Calculated properties

O4 Rb3 V1 (space group P4̄3m) was studied in PET-OMat-S (machine-learned potential), where its polycrystalline longitudinal sound velocity equals 3.568 km s⁻¹, its transverse wave speed c_T in a polycrystalline solid equals 1.615 km s⁻¹ and its Debye temperature from elastic constants equals 189.0 K.
Ag1 As2 Ba1 Zn1 (space group I4̄m2) (on the lattice of BaCuZnAs2) was studied in rSCAN, where its near-Fermi-level density of states (DOS, window half-width ≈ 0.2 eV) equals 0.373 states/eV per atom.
Within r2SCAN meta-GGA, Sc4PdAg (space group Cmmm) is found to have a lowest zone-centre optic mode frequency (negative when imaginary) of 35.33 cm^-1.
Hf1 K2 O6 W1 (space group Fm3̄m) was studied in DFT (PBEsol) (remark: doubtful), where its electron band mass equals 0.45 mₑ.
As1 Au2 P1 Se8 (space group C2) was studied in r2SCAN meta-GGA (remark: without LO-TO splitting), where its highest-frequency Γ mode without LO–TO splitting equals 432 cm^-1.
Ba2 H2 S1 (space group P3̄m1) (at 1.5 GPa) was studied in r2SCAN meta-GGA, where its low-frequency dielectric constant equals 9.8.
Within EV93, As1 B2 P1 (space group I4̄2d) is found to have a mean electronic dielectric constant ε_∞ of 9.385 and a static refractive index n(0) averaged over directions of 3.064.
C1 N1 V4 (space group C2/m) (on the lattice of Ta4CN) was studied in DFT (PBEsol), where its computed energy gap equals 0.00 eV.
Al4 O8 Sn1 (space group C2/m) was studied in r2SCAN meta-GGA, where its electron band mass equals 0.43 mₑ.
Within r2SCAN meta-GGA, Na3 P1 Se4 (space group Pmn2₁) is found to have a ρ of 2.881 g/cc, an average distance from each atom to its closest neighbor of 2.442 Å, a length of lattice vector a of 8.865 Å, a unit-cell parameter b of 7.616 Å, a c of 7.099 Å and a ⟨d_NN⟩ (Na site, 6-fold coordination) of 3.312 Å.
Within r2SCAN meta-GGA, As1 Ba4 Bi1 O8 (space group Cmmm) is found to have a ρ of 6.811 g/cc, an average distance from each atom to its closest neighbor of 2.197 Å, a length of lattice vector a of 5.858 Å, a unit-cell parameter b of 13.50 Å, a c of 5.925 Å and a ⟨d_NN⟩ (As site, 6-fold coordination) of 1.874 Å.
Within HSE06 hybrid DFT, Cs1 Ge2 K1 Pd1 (space group P6̄m2) (+1% biaxial strain in the (10-10) plane) (remark: without LO-TO splitting) is found to have a highest-frequency Γ mode without LO–TO splitting of 384 cm^-1.
Within HSE06 hybrid DFT, Al2 Cs2 P2 S1 (space group C2/m) (-1% biaxial strain in the (001) plane) is found to have an atomic volume of 27.7 Å³/atom.
Within DFT-LDA, Cs2 F1 I3 V1 (space group Immm) (+3% uniaxial strain along [010], other dimensions held) is found to have a near-Fermi-level density of states (DOS, window half-width ≈ 0.2 eV) of 0.468 states/eV per atom, a spin polarisation near the Fermi level of 100 % and a largest local spin magnetic moment μ_spin of 2.911 Bohr magnetons.
Hf1 S2 (space group C2/m) was studied in DFT (PBEsol), where its atomic volume equals 21.7 Å³/atom.
Within optB86b-vdW+SOC, MnCoTe (space group F-43m) (-3% uniaxial strain along [111]) is found to have a magnetization M of 1.33 μ_B/atom.
Ba1 In2 Mg2 Na1 (space group P3̄m1) (on the lattice of BaCaMg2In2) was studied in DFT (PBEsol), where its resistivity ρ at 300 K equals 51.9 μΩ·cm.
Within WC, Ga1 O1 Sc3 (space group Pmmm) is found to have a near-Fermi-level density of states (DOS, window half-width ≈ 0.2 eV) of 0.538 states/eV per atom.
ScCu2Zn (space group Fm-3m) was studied in DFT (PBEsol), where its E_f equals -0.26 eV atom⁻¹.
In3 P2 Sb1 (space group I4̄m2) was studied in r2SCAN meta-GGA, where its E_f equals -0.28 eV atom⁻¹.
LuAlO3 (space group R32) was studied in DFT (PBEsol), where its atomic volume equals 10.9 Å³/atom.
B2 TiIr was studied in MACE-MPA-0 (machine-learned potential), where its energy relative to the Cmmm phase equals 81.66 meV per atom.
Au1 Pt5 (space group P4/mmm) (at 15 GPa) was studied in r2SCAN meta-GGA, where its lowest zone-centre optic mode frequency (negative when imaginary) equals 53.33 cm^-1.
Co1 Ni5 (space group P4/mmm) was studied in DFT-LDA, where its near-Fermi-level density of states (DOS, window half-width ≈ 0.2 eV) equals 1.444 states/eV per atom, its spin polarisation near the Fermi level equals -75.93 % and its largest local spin magnetic moment μ_spin equals 1.645 Bohr magnetons.
I2 Se1 Sr2 (space group P3̄m1) (on the lattice of Sr2TeI2) was studied in rVV10, where its lowest zone-centre optic mode frequency (negative when imaginary) equals 41.11 cm^-1.
Within PET-OMat-S (machine-learned potential), Al3 As5 B1 Ga1 (space group R3m) is found to have a Hill shear modulus of 42.35 GPa, an aggregate Young's modulus Y (VRH) of 106.0 GPa, a single-crystal elastic constant C11 of 128.9 GPa, a single-crystal elastic constant C12 of 44.19 GPa, a single-crystal elastic constant C13 of 35.01 GPa and a single-crystal elastic constant C33 of 156.2 GPa.
As1 Cs4 P1 Rb2 (space group P6̄m2) was studied in PET-OMAD-S (machine-learned potential), where its E_f equals -0.25 eV atom⁻¹.
Ir1 Pb1 (space group Cmcm) was studied in AM05, where its near-Fermi-level density of states (DOS, window half-width ≈ 0.4 eV) equals 0.583 states/eV per atom.
Within DFT (PBEsol), Ag1 Cu1 Hg1 Se1 Si1 Te3 (space group P1) is found to have a bulk modulus B_0 of 52 GPa.
Within DFT-LDA, As1 Cd1 Sc1 Se1 (space group R3m) is found to have an atomic volume of 26.8 Å³/atom.
Within optB88-vdW, In1 N1 Ti2 (space group R3m) is found to have a near-Fermi-level density of states (DOS, window half-width ≈ 0.2 eV) of 0.603 states/eV per atom and an average Fermi velocity of 2.484 10⁵ m/s.
Within HSE06 hybrid DFT, Cu3 Ti1 (space group Pm3̄m) (remark: doubtful) is found to have an atomic volume of 13.6 Å³/atom.